Computed values

Measurements on YTaO4 (phase not stated) find an optical gap of 5.1 eV (undoped, absorption and luminescence spectra). When tetragonal YTaO4 in P-4m2, #115 is calculated with GW (G0W0@PBE), the theoretical bandgap energy is 3.8 eV.